PBE+D4 predicts that the (1 0 1) face of Bi₂O₂Se in I4/mmm, tetragonal (d_slab = 3.7 Å) has a surface formation energy of 0.61 J/m². LDA gives the neutral Te vacancy in a sheet of ordered AlTe₀.₅Se₀.₅ (supercell of 36 atoms) (remark: doubtful) a conduction band minimum below the vacuum level of 4.44 eV. r2SCAN predicts that a Cl-on-O substitution in thenardite (Na₂SO₄) in Fddd, orthorhombic (1 out of 16) has a net spin magnetic moment per cell of 1 μ_B and a highest spin magnetic moment among all atomic sites of 0.128 μ_B. r2SCAN gives Ge₄SnSiN₈ in R3m, rhombohedral (remark: doubtful: it includes the strain energy of another functional's geometry) a ΔE_mix vs. R3m Ge₂SiN₄ and R3m Ge₂SnN₄ of 51.93 meV/atom. PET-OMat-S+D3(BJ) (machine-learned potential) gives a neutral Li interstitial in SeS₂ in C2, monoclinic (Se-rich environment, 24 atoms per supercell) a defect formation energy of -1.24 eV. PBEsol predicts that the (112̄0) face of LiBiO₃ in R3̄c, rhombohedral (d_slab = 5.4 Å) has a ⟨dNN⟩ of 1.990 Å, a film thickness measured between the outermost atomic centers of 4.644 Å and a shortest interatomic distance d_min of 1.919 Å. PBE+D3(BJ) predicts that Ga₃Se₂S in Cm, monoclinic has a cell length a of 19.03 Å, a b of 3.725 Å, a lattice constant c of 9.007 Å, a density ρ of 4.669 g/cm3, a ⟨dNN⟩ of 2.416 Å and an angle between the a and c axes of the conventional cell of 117.2 °. PBE gives a Pb-on-In substitution (site 1 of 4) in In₄Ga₃PAs₆ in R3m, rhombohedral (8.33% Pb doping) a cell length a of 4.236 Å, a lattice constant c of 72.84 Å, an average distance from the dopant site to its 4 nearest neighbors of 2.768 Å and a volumetric strain based on volume per atom of 1.123 %. SCAN predicts that the neutral O vacancy in alpha-cristobalite SiO₂ in P4₁2₁2, tetragonal (supercell of 24 atoms) has a computed widest gap in the density of states around EF of 5.989 eV and a computed gap between the highest occupied and lowest unoccupied levels of 5.989 eV. As measured, undoped SiO2 (amorphous, fused silica) has a band gap of 9.0 eV (298 K). vdW-DF-cx predicts that B1 ScP has an electronic density of states near the Fermi level (within about 0.2 eV) of 0.129 states/eV per atom. PBE predicts that the (112̄0) face of Nb₄CNS₂ in P3̄m1, trigonal (d_slab = 5.0 Å) has an electronic density of states near the Fermi level (within about 0.2 eV) of 0.543 states/eV per atom. PET-OMAD-S (machine-learned potential) predicts that ordered CsCl₀.₅Br₀.₅ in R3̄m, rhombohedral has a bulk modulus of 12 GPa.